Computed values

ωB97X-D3(BJ) predicts that gaseous Al2Me6⁺ (doublet, cation of: trimethylaluminium dimer) has a lowest Hirshfeld spin population on one methyl ligand of 0.00 and a highest Hirshfeld spin population on one methyl ligand of 0.74.
RPBE predicts that Co solute at the (10-12)[1-210] symmetrical tilt grain boundary in hcp Ru (one solute atom per 0.69 nm²) (remark: only its sign in r2SCAN was checked against measurements) has a Rice-Wang change in the work of separation per solute atom (negative if embrittling) (solute at its most stable site on either fracture surface) of 0.18 eV.
CCSD(T)//ωB97X-D3(BJ) gives the protonolysis reaction Rh(CH2CHCH2)(CO)2(g) + HCOOH(g) → Rh(HCOO)(CO)2(g) + CH3CHCH2(g) (remark: the same calculation in ωB97M-V missed its lab check on transition metals' reaction enthalpies) a reaction enthalpy at 298 K of -1.8 kJ/mol.
rev-vdW-DF2 predicts that AlH2(hfac) adsorbed on Al-terminated θ-CuAl2(001) (hfac: hexafluoroacetylacetonate) (remark: this method missed its lab check) has an adsorption energy (negative if bound) of -2.73 eV and a formation energy (against Al(s), H2O(g), CH4(g), HF(g) and H2(g)) of 6.06 eV.
r2SCAN predicts that a Sn atom occupying a Si lattice site in sinoite (disilicon dinitride oxide) (charge 0) (remark: such values missed their lab check) has an initial-state O 1s binding-energy shift from the perfect crystal (one atom 1.9 Å from the defect's centre) of -0.05 eV, an initial-state N 1s binding-energy shift from the perfect crystal (mean over 3 atoms 2.0 Å from the defect's centre) of 0.04 eV, an initial-state N 1s binding-energy shift from the perfect crystal (mean over 2 atoms 3.2 Å from the defect's centre) of 0.15 eV, an initial-state O 1s binding-energy shift from the perfect crystal (one atom 3.3 Å from the defect's centre) of 0.09 eV, an initial-state N 1s binding-energy shift from the perfect crystal (one atom 3.6 Å from the defect's centre) of 0.08 eV and an initial-state N 1s binding-energy shift from the perfect crystal (one atom 4.5 Å from the defect's centre) of -0.09 eV.
PBE0-D3(BJ) on r2SCAN+rVV10 geometries gives the reaction Ti-O + H2O → Ti-OH + H-O of one molecule with one Ti-O bond in a-TiO2 (at one 1.92 Å bond picked for a low transition state, with the attacked Ti bonded to 5 O, and the leaving O to 3 Ti at angles of 105° and 114° to the bond) (remark: the same calculation in r2SCAN+rVV10 missed its lab check on reaction energies; a learned potential made the glass; other bonds change too; the search is unsure in glasses with a metal; the attacked bond doesn't fully break) a reaction energy (from the free gas and the empty glass, negative if favourable) of -0.53 eV.
r2SCAN+rVV10 gives Hf(OEt)4 adsorbed on bare Cu(111) (coverage 0.67 per nm², intact) (remark: this method missed its lab check; counts from the monomer, though the vapour can be largely dimers) an adsorption energy (negative if bound) of -1.85 eV.
ωB97M-V//r2SCAN+rVV10 gives 1,3-dimethylimidazol-2-ylidene adsorbed on amorphous SiO2 with 4.1 F per nm² (coverage 0.69 per nm², intact) (remark: not checked against measurements; one small patch, and a learned potential made the glass; the surface is metastable, as it has a lower form) an adsorption energy (negative if bound) of -1.54 eV.
RPBE ΔSCF on r2SCAN+rVV10 geometries gives a C atom (in C3H7ClSi; bonded to 2 H and 2 C) of reacted Si(nPr)Cl3 (split into C3H7ClSi (on Co) and 2 × Cl (on Co)) on clean (0001) surface of cobalt (coverage 1.19 per nm²) (remark: its lab check passed, but had no case like this; other products may be lower; the hole is probably overscreened in this small cell; a charge-transfer final state, so the main line may lie higher) a core-level C 1s binding energy (from the Fermi level, calibrated to one measured line) of 284.82 eV.
HSE06 gives Pca2₁ ZrO2:N (6.25% anion-site substitution, 3.12% of O sites vacant for charge compensation) (stress-free, Zr32O58N4 cell, single domain, axis 1 the long one and 3 along the polarization as counted from fluorite) (remark: not checked against measurements; the polar phase is strongly distorted; a more distorted form of the stress-free polar phase is lower) a piezoelectric constant e33 of -0.20 C/m², a piezoelectric constant e31 of -0.76 C/m², a piezoelectric constant e32 of -0.85 C/m², a piezoelectric constant e15 of 0.04 C/m² and a piezoelectric constant e24 of 0.93 C/m².
r2SCAN-D4//ωB97X-D3(BJ) predicts that gaseous TiH3Cl (name: chlorotrihydridotitanium) (remark: not checked against measurements) has a vertical ionization energy of 11.12 eV, an adiabatic ionization energy (the cation is rearranged) of 7.85 eV, a vertical electron affinity of 1.38 eV, an adiabatic electron affinity of 1.79 eV and an anion vertical detachment energy of 2.03 eV.
B3LYP-D4/C-PCM predicts that the oxidative attack of H2O2 on the Si–Sn bond of the SiF3–SnH3 cluster model of SiGeSn in water (3 further explicit waters, etchant at 1 mol/L, multistep oxidation) (remark: this method missed its lab check) has a Gibbs energy rise at 25 °C (between the two points that set ωB97M-V's barrier) of 68.6 kJ/mol.